Simulation summary

Crystal	Symmetry	Case	Method	Remark	Result
CH₂CH* → CH₂C* + H* on Si-terminated HfSi(210) (b < c < a)	-	-	rev-vdW-DF2	not checked against measurements	reaction energy at infinite separation of the adsorbed species 0.22 eV
alpha-Al₂O₃	R3̄c	Y–Ge complex (Y_Al–Ge_Al), charge 0, spin 1/2, about C3 symmetry, nucleus: Al with 6 O at 1.83 to 2.00 Å, 3.6 Å from the atom with the most spin, mean of 3 alike	DD-PBE0 on HSE06 geometries	this charge is never the stable one	e²qQ/h of ²⁷Al 3.18 MHz; atomic spin population (Voronoi partitioning) 0.003 electrons
α-cristobalite SiO₂(101) surface with 4.9 single silanol groups per nm²	-	V atom (in C6H18N3V; bonded to 3 N, and to O of the surface) of the adsorbed product of the step O-H* + V(NMe2)4 → O-V(NMe2)3* + HNMe2, coverage 0.61 per nm²	r2SCAN ΔSCF on r2SCAN+rVV10 geometries	its lab check passed, but had no case like this; its calibration, in a metal, may not carry over; the product may have lower forms; about the mean of a spin-split line; less sure for a transition metal in a compound	EB(V 2p3/2) (adsorbate-free surface E_vac = 0, calibrated to one experimental line) 520.11 eV
the gas-phase silylation WO2Cl2 + Si2Cl6 → WO2(SiCl3)Cl + SiCl4	-	-	transition-state theory with Eckart tunneling on r2SCAN-D4//ωB97X-D3(BJ)	not checked against measurements	base-10 logarithm of the limiting high-pressure rate constant k∞ in cm³ molecule⁻¹ s⁻¹ at 100 °C -48.9; base-10 logarithm of the limiting high-pressure rate constant k∞ in cm³ molecule⁻¹ s⁻¹ at 200 °C -42.0; base-10 logarithm of the limiting high-pressure rate constant k∞ in cm³ molecule⁻¹ s⁻¹ at 300 °C -37.4; base-10 logarithm of the limiting high-pressure rate constant k∞ in cm³ molecule⁻¹ s⁻¹ at 400 °C -34.2
one H atom on suspended 1H-WSe₂ monolayer with a closest-spaced top–bottom pair of Se vacancies	-	at the transition state for passing through	HSE06-D3(BJ) on r2SCAN+rVV10 geometries	-	total m_spin 1 Bohr magnetons; calculated Γ–Γ electronic gap with 79 membrane atoms per supercell 0.88 eV
ordered Hf₀.₅Zr₀.₅O₂	Pc	Y–C complex (Y_Zr–C_O), polar orthorhombic phase, Hf and Zr in alternate (001) planes, charge 0, spin 1/2, on the O site with 2 Hf and 1 Zr at a mean 2.11 Å, about C1 symmetry	DD-PBE0 on HSE06 geometries	this charge is never the stable one	total spin population on the C atoms 0.64 electrons; total spin population on the Hf atoms 0.06 electrons; total spin population on the O atoms 0.23 electrons; total spin population on the Y atoms 0.05 electrons; total spin population on the Zr atoms 0.02 electrons
Mo((CH₃)₃CN)2Cl₂* → Mo((CH₃)₃CN)Cl₂* + (CH₃)₃CN* on Mo(110) with 11.4 Si nm⁻² preadsorbed	-	1.75 nm² cell	harmonic transition-state theory on r2SCAN+rVV10//rev-vdW-DF2	the same calculation in rev-vdW-DF2 missed its lab check on clean surfaces' barriers; the surface itself rearranges; an adsorbed state may be short-lived; the barrier may be too high, as the path starts above the reactants' lowest state; may be too fast, as any rise to the separated fragments isn't counted	log10 kf(200 °C) in s⁻¹ 3.1; log10 kf(300 °C) in s⁻¹ 4.8; log10 kf(400 °C) in s⁻¹ 6.0
rock salt ZnO with Mn on 25% of the cation sites	-	stress-free, one quasi-random Zn36Mn12O48 cell	DFT-LDA	the same calculation in r2SCAN+rVV10 missed its lab check; an electronic state is unsure; a structure has almost no gap, so the k-mesh may be too coarse	energy relative to the wurtzite phase 168.2 meV per formula unit
4H-SiC(0001) with 1 ML of OH atop the surface Si atoms	-	band of the O-H stretch of weakly hydrogen-bonded OH bonded to Si (one mode per cell) at the reacting site after the step O-H* + Hf(NMe2)4 → O-Hf(NMe2)3* + HNMe2, 1.0 nm² cell	rev-vdW-DF2	an idealized termination; the product may have lower forms	vibrational frequency in the harmonic approximation 3574 cm-1
RhAl	Pm-3m	Sc migration by the vacancy mechanism, on Rh's site, paired with a vacancy of Rh	optB86b-vdW on r2SCAN geometries	the same calculation in r2SCAN missed its lab check; may not be converged with the cell's size; an upper bound	diffusion activation energy at constant vacancy concentration 3.30 eV
vacancy-compensated Lu-doped ZrO₂ (monoclinic, P21/c) with 6.25% Lu on cation sites and 1.56% vacancies on O sites	-	clamped to the polar phase's (111) plane at +2% biaxial strain, in its own lowest orientation, one quasi-random Zr30Lu2O63 cell	DFT-LDA	not checked against measurements	energy difference from the polar Pca2_1 film, E − E_film(Pca2_1) -8.8 meV per formula unit
amorphous In-Ga-Zn oxide (In:Ga:Zn = 2:1:1)	-	O atom (of a hydroxyl; neighbours In at 2.20 Å (which has 5 O), Zn at 2.27 Å (4 O), In at 2.49 Å (6 O); H at 0.977 Å; 0.98 Å from the defect) at interstitial H (charge +1; as a hydroxyl; nearest metals Zn at 2.6 Å, In at 2.6 Å, In at 2.6 Å, Zn at 3.0 Å and Ga at 3.0 Å)	r2SCAN with a full core hole	such values missed their lab check; a learned potential made the glass	O K-edge XANES onset shift (same atom, with defect minus without) 1.84 eV; ΔE_centroid (O K-edge XAS, relative to the same atom without the defect) 0.79 eV
interstitial N₂ molecule in a-InGaZnO of composition In:Ga:Zn = 3:1:1	-	mean over sites beside voids	DD-PBE0 + transition-state theory with r2SCAN prefactors	a learned potential made the glass; not checked against measurements; a lower hop is often missed; one hop doesn't show how mobile it is	log10 k for the minimum-barrier hop of N₂ to a new site (k in s⁻¹), q = 0, at 100 °C -18.0; log10 k for the minimum-barrier hop of N₂ to a new site (k in s⁻¹), q = 0, at 250 °C -9.4; log10 k for the minimum-barrier hop of N₂ to a new site (k in s⁻¹), q = 0, at 400 °C -4.6
baddeleyite-type HfO₂	-	Lu–In complex (Lu_Hf–In_Hf), net spin 0 μB at charge 0 and 1 μB at charge -1	DD-r2SCAN	one charge is never the lowest (negative U); from an extrapolated curve; such values missed their lab check	Franck–Condon energy EFC in final charge state 0, from the ground-state geometry of initial charge state -1 2.77 eV
deprotonation of [Zr(H₃SiO₄)₂(OH)₂(H₂O)₃] in water to give [Zr(H₃SiO₄)₂(OH)₃(H₂O)]⁻, H₂O and H⁺	-	ligand, in any protonation state: silicate	LC-ωPBE-D3(BJ)/SMD//B3LYP-D4 with no outer waters and a literature proton hydration energy	the same calculation in ωB97M-V/SMD missed its lab check; the method's mean absolute error on like measurements is 4.1 log units	−log₁₀ Ka (T = 25 °C) 5.3
a free-standing (100) film of 6 cation layers cut from polar orthorhombic (Pca21) Hf0.5Zr0.5O2	-	polar axis c, Hf and Zr in alternate planes, 1×2 cell, bare, doped with 1 Ca for Hf and 1 O vacancy per 51 Å² cell, dopants in the middle layers	r2SCAN+rVV10	not checked against measurements; the doped film is only metastable; includes a rearrangement of a face; its sign can depend on which middle layer the dopants took	vacuum-level step of the doped film minus that of the undoped film (each as the originally higher-level face minus the other) -0.22 eV
a single Pt adatom on Rh(111) under 3% of biaxial compression	-	-	transition-state theory on RPBE with PBEsol's prefactor	not checked against measurements	single-path hopping rate in the most favourable direction at 25 °C 2e+09 s⁻¹; single-path hopping rate in the most favourable direction at 100 °C 7.5e+09 s⁻¹; single-path hopping rate in the most favourable direction at 250 °C 3.5e+10 s⁻¹
gaseous CuC6H14PSe2, the monomer of Cu4(C6H14PSe2)4 (C6H14PSe2 has SMILES CC(C)P(=[Se])([Se-])C(C)C)	-	from the crystal with space group P21/c, 4 formula units per primitive cell	rev-vdW-DF2	-	molecular dipole moment 2.80 D
initially bare tetragonal SrTiO3(001), TiO2-ended, after replacing 5.0 O per nm² by 2 Cl each	-	removal of one surface atom as SrCl2(g), 1.21 nm² cell	HSE06//r2SCAN+rVV10	not checked against measurements; a rebuilt layer, which a real surface needn't reach; an upper bound	minimum removal energy over the sites sampled, any ligands coming from the surface 4.37 eV
one Pb atom on free-standing monolayer 1H-MoTe2 with two Te vacancies, one in each face and as close as they can be	-	at the transition state for passing through	r2SCAN+rVV10	-	distance from the sheet's mid-plane 1.79 Å; Pb Bader charge 0.00 e; Hirshfeld spin moment of Pb 0.05 Bohr magnetons; N↑ − N↓ 0.0 Bohr magnetons; shortest Pb-Mo distance 2.78 Å; energy penalty for distorting the sheet 2.06 eV
tetragonal WSi₂	I4/mmm	vacancy-mediated migration of Zr, on W's site, paired with a vacancy of W	optB86b-vdW on r2SCAN geometries	not checked against measurements; an upper bound; activation energies built on it missed their lab check	migration barrier within the (001) plane 6.53 eV; upper bound on the migration barrier for three-dimensional diffusion 9.18 eV; energy of the highest solute–vacancy exchange transition state above the lowest-energy solute–vacancy pair 4.55 eV
InP	-	substitutional Ga on the P site (Ga_P), charge -1, spin 1/2, about C1 symmetry, nucleus: In with 1 Ga at 2.53 Å and 3 P at 2.57 to 2.61 Å, 2.53 Å from the atom with the most spin	DD-PBE0 on HSE06 geometries	the isotropic part lacks core polarization	¹¹⁵In isotropic hyperfine constant 60.6 MHz; b(¹¹⁵In) (A∥ = a + 2b) 12.9 MHz
a-In–Ga–Zn–O with cation ratio In:Ga:Zn = 2:3:1	-	In atom (bonded to 6 O; 2.62 Å from the defect) at an O vacancy (charge 0; the missing O was bonded to 2 In, 1 Ga and 1 Zn; nearest metals Zn at 1.6 Å, Ga at 1.7 Å, In at 2.4 Å, In at 2.6 Å and In at 3.5 Å)	r2SCAN meta-GGA	such values missed their lab check, which had only other elements; a learned potential made the glass	C_Q (e²qQ/h) of ¹¹⁵In 177 MHz; asymmetry ηQ of the quadrupole coupling tensor 0.47
monoclinic ordered Ga₀.₁₂₅Al₀.₈₇₅N	Cm	substitutional Ce on the Al site (Ce_Al), an ordered alloy, on the 4b site with 4 N neighbours at a mean 1.89 Å	HSE06 hybrid DFT	not checked against measurements	no-phonon line energy for electron trapping by the defect in charge state +1 2.67 eV; Franck–Condon shift for electron capture at charge +1 0.72 eV; average phonon energy for electron capture in charge state +1 90 meV; S (Huang–Rhys, lower bound) for e⁻ capture at q = +1 8.0; classical electron capture barrier ΔEb (initial charge +1) 1.33 eV; emission maximum assuming radiative electron capture by a center of charge +1 1.95 eV
the third intermediate in the aqueous cleavage of the Si-N bond of SiF3-NHSiF3 (a cluster model of silicon nitride) by H3PO4	-	3 further explicit waters, etchant at 1 mol/L, associative path; at this point: adduct	ωB97M-V/SMD//B3LYP-D4	-	Si–N(leaving group) Wiberg bond index 0.39; intrinsic atomic orbital partial charge on the central silicon atom 1.96 e; IAO atomic charge on the departing N atom -0.98 e
one Cl atom on free-standing graphene with a single C vacancy whose 3 rim atoms are replaced by N	-	-	rev-vdW-DF2 on r2SCAN+rVV10 geometries	r2SCAN+rVV10 missed the one such barrier measured; bonds of the sheet break open; the atom probably desorbs more easily than it passes; partly strain, at r2SCAN+rVV10's lattice constant	barrier height for translocation through the sheet starting from where it lands 5.38 eV
the reaction MoI2* + H* → MoI* + HI* on Si-terminated Mo5Si3(110)	-	-	harmonic transition-state theory on RPBE//rev-vdW-DF2	the path's real top is probably higher; only an estimate, as no saddle converged	log₁₀(k1/s⁻¹), forward step, per site with θ = 1 for each adsorbed reactant, T = 200 °C -12.5; log₁₀(k1/s⁻¹), forward step, per site with θ = 1 for each adsorbed reactant, T = 300 °C -7.9; log₁₀(k1/s⁻¹), forward step, per site with θ = 1 for each adsorbed reactant, T = 400 °C -4.6; common logarithm of the rate constant of the back reaction in s⁻¹ per site, at 300 °C and unit coverages 13.1
a-In–Ga–Zn–O with cation ratio In:Ga:Zn = 1:3:6	-	O atom (bonded to 1 Ga and 3 Zn; 3.34 Å from the defect) at an O vacancy (charge +2; the missing O was bonded to 1 Ga and 3 Zn; nearest metals Zn at 2.0 Å, Zn at 2.5 Å, Zn at 2.8 Å, Zn at 2.8 Å and Ga at 3.0 Å)	HSE06 on r2SCAN geometries	such values missed their lab check; a learned potential made the glass; includes a lasting rearrangement of the glass; the sign means little, as η is near 1	NQCC C_Q for ¹⁷O 2.25 MHz
MoOCl(ads) → MoCl(ads) + O(ads) on tetragonal MoSi₂(110) (Mo/Si termination)	-	-	harmonic transition-state theory on optB88-vdW//rev-vdW-DF2	the same calculation in rev-vdW-DF2 missed its lab check on barriers; the saddle has no imaginary mode on a rigid slab	log10 kf(200 °C) in s⁻¹ -0.5; log10 kf(300 °C) in s⁻¹ 1.8; log10 kf(400 °C) in s⁻¹ 3.5; common logarithm of the rate constant of the back reaction in s⁻¹ per site, at 300 °C and unit coverages 7.4
cubic Al₂Ca	Fd3̄m	Al self-interstitial (Alᵢ), in an open site, not as a dumbbell, lowest such form found	RPBE + dilute-defect thermodynamics with r2SCAN vibrations	not checked against measurements	lg cd at thermal equilibrium, 400 °C, stoichiometric material, cd per lattice site -17.1; log₁₀ of the thermal-equilibrium defect concentration per lattice site at 400 °C for an 0.2 at.% Al excess -15.3; log₁₀ of the thermal-equilibrium defect concentration per lattice site at 400 °C for an 0.2 at.% Ca excess -19.6
amorphous InGaZnO4 of low density (5.24 g/cm³)	-	O atom (bonded to 1 In and 2 Ga; 3.37 Å from the defect) at interstitial H (charge +1; as a hydroxyl; nearest metals Ga at 2.4 Å, Ga at 2.6 Å, In at 2.8 Å, In at 3.1 Å and Zn at 3.3 Å)	r2SCAN meta-GGA	not checked against measurements; a learned potential made the glass; includes a lasting rearrangement of the glass; without the cell's charged background, about 0.2 eV higher per unit of positive charge; with the core hole its sign may differ	initial-state chemical shift of the O 1s binding energy from its mean in the defect-free film -0.48 eV; O 1s BE shift (initial state only, same atom, defective minus pristine) 0.10 eV
zinc blende AlN with Mg on 8.33% of the cation sites and Ge on 8.33% of the cation sites	-	stress-free, one quasi-random Al40Mg4Ge4N48 cell	HSE06 on r2SCAN+rVV10 geometries	this method missed its lab check	calculated VBM–CBM gap (counting any defect levels) 3.65 eV